DFT results

formula & case & method & remark & ionic polarization calculated from formal charges [μC/cm²] \\
\hline
anatase TiO$_{2}$:B,Ta (1 B and 1 Ta at Ti sites, 16-formula-unit cell) & lowest in energy of the arrangements tried, cell shape and volume relaxed, space group P1, parent anatase cell axes with a ≤ b & r²SCAN+rVV10 & not checked against measurements; the cell is polar, so this may be a frozen ferroelectric's response; includes local shifts around the defects & 11.0 \\
perovskite BaTiO3 with 1 Sc for Ti and 1 F for O in 8 formula units & lowest arrangement found, stress-free, space group Cm, pseudocubic axes a ≤ b ≤ c & r²SCAN+rVV10 & not checked against measurements; the cell is polar, so this may be a frozen ferroelectric's response; includes local shifts around the defects & 21.3 \\
8-formula-unit BaZrO$_{3}$ perovskite supercell with 1 Zn substituted for Zr and 2 La for Ba & zero-stress geometry in P1, lowest-energy atomic arrangement found, axes chosen so that a$_{pc}$ ≤ b$_{pc}$ ≤ c$_{pc}$ & r²SCAN+rVV10 & not checked against measurements; the cell is polar, so this may be a frozen ferroelectric's response; includes local shifts around the defects & 6.4 \\
perovskite SrTiO3 with 6 Ca for Sr and 6 Zr for Ti in 8 formula units & one quasi-random cell, stress-free, space group P1, pseudocubic axes a ≤ b ≤ c & PBEsol & not checked against measurements; the perovskite cell's tilts and polarity may come from its cation order; the cell is polar, so this may be a frozen ferroelectric's response; omits the quantum motion that keeps real SrTiO3 non-polar; includes local shifts around the defects & 8.5 \\
perovskite BaTiO3 with 1 Sc for Ti and 1 Nb for Ti in 8 formula units & lowest arrangement found, stress-free, space group Cm, pseudocubic axes a ≤ b ≤ c & LDA & not checked against measurements; the cell is polar, so this may be a frozen ferroelectric's response; includes local shifts around the defects & 15.9 \\
SrTiO$_{3}$–LaScO$_{3}$ perovskite superlattice with (001) orientation & 1:1 layering, zero stress, Pc, pc axes labelled a ≤ b & r²SCAN+rVV10 & not checked against measurements; the cell is polar, so this may be a frozen ferroelectric's response; omits the quantum motion that keeps real SrTiO3 non-polar & 18.4 \\
perovskite CaTiO$_{3}$ doped with Bi and K on the Ca site (1 and 1 per 8 formula units, respectively) & most stable of the arrangements considered, mechanically free, symmetry Pm, pseudocubic a, b, c from shortest to longest & PBEsol & not checked against measurements; the perovskite cell's tilts and polarity may come from its cation order; functionals give different space groups; the cell is polar, so this may be a frozen ferroelectric's response; includes local shifts around the defects & 37.7 \\